First-principles data

We ran HSE on F-decorated O vacancy near the interface of amorphous HfO2 on amorphous In3GaZn2O8 (0.1 Å into the amorphous HfO2 from interface 1) (remark: one site in one model; a lower state of another sort isn't counted; a lower structure may be missing; not checked against measurements) and found that its energy to release F to an interstitial site 5.7 Å into amorphous HfO2, Fermi level at the VBM of amorphous In3GaZn2O8 is 0.21 eV.